[PBEsol ΔSCF on HSE06 geometries] polar-face SiO2/4H-SiC interface model 3, Si atom (bonded to 4 C at 1.88 to 1.89 Å; 6.4 Å into the 4H-SiC from the interface at the C face (000-1) of 4H-SiC) in a stack (remark: atoms' shifts narrowly missed their lab check; one small model of the interface; the frozen core made Si's shifts 12% too large in test molecules): core-level Si 2p binding-energy shift (relative to the mean line inside the 4H-SiC) = 0.00 eV, initial-state part of the Si 2p shift (relative to the mean line inside the 4H-SiC) = 0.00 eV, final-state (screening) part of the Si 2p shift (relative to the mean line inside the 4H-SiC) = 0.00 eV
[HSE06 ΔSCF on r²SCAN geometries] Si (silicon), Al at a substitutional site next to S at a substitutional site, charge +1, atom: Si with 3 Si at 2.35 to 2.37 Å and 1 S at 2.39 Å, 2.4 Å from the defect (remark: such values missed their lab check; one k-point can split like atoms by about 0.3 eV; the frozen core may make Si's shifts 10 to 20% too large): core-level Si 2p binding-energy shift (relative to the perfect crystal) = 1.40 eV
[HSE06 ΔSCF] SiO2-covered Si(110), Si atom (bonded to 1 H at 1.52 Å, 1 O at 1.72 Å and 3 Si at 2.36 to 2.44 Å; bonded to the added H; 0.4 Å into the Si from the interface) at interstitial H (charge -1; 0.1 Å into the Si from the interface) in a stack (remark: atoms' shifts narrowly missed their lab check; one small model of the interface; the frozen core made Si's shifts 12% too large in test molecules): core-level Si 2p binding-energy shift (relative to the mean line inside the Si without the defect) = -0.10 eV